Simulation summary

Formula  System  Method  Remark  Result
4H-SiC(0001), with one OH on each top Si atom  ordered monolayer of the silanetriol C18H40O3Si (O-H* + R-Si(OH)3 → O-Si(OH)2R* + H2O, R = octadecyl), surface density 4.88 molecules per nm², 2 in each cell  r2SCAN+rVV10 on rev-vdW-DF2 geometries  not checked against measurements; on the hexagonally stacked one of this polytype's two terraces; the silanes aren't cross-linked  per-molecule reaction energy ΔE_r (from the uncoated surface and gaseous reactant, ΔE_r < 0 favorable) -1.27 eV
W  rhodium at a substitutional site  r2SCAN meta-GGA  the same calculation in PBEsol missed its lab check  Ω_rel -1.6 Å3; dE_f/dε for biaxial strain in the (110) plane, tension positive 38 meV/%; dE_f/dε (uniaxial stress ∥ [100], tensile ε > 0) 15 meV/%
Co substituting for Al at the Σ3 (112)[1-10] symmetric tilt grain boundary in CsCl-type RuAl  2.29 solutes per nm² of boundary  r2SCAN + Landauer transport  this method missed its lab check on pure metals' clean boundaries; what a magnetic solute adds depends strongly on the functional; the functionals differ on the solute's moment; may not be converged  additional specific resistance due to the solute 0.275 fΩ m²; specific resistance (resistance × area) 0.930 fΩ m²; R̄ 56.0 %; Landauer G/A 0.6020 ×10¹⁵ S/m²
organosilicate glass (SiCOH) with CH3/Si = 2/3 (Si27C18O45H54 model)  one Ne atom, static geometry at the minimum-energy site of one simulation cell, centre 2.87 Å from the closest atom of the guest-free glass, closest contact Ne···H = 2.90 Å  r2SCAN+rVV10  the glass is a bond-switching model  maximum guest harmonic frequency in the frozen-host approximation 50 cm⁻¹; 2nd highest harmonic normal-mode frequency of the gas species with the glass network fixed 40 cm⁻¹; 3rd highest harmonic frequency of the guest (host atoms fixed) 30 cm⁻¹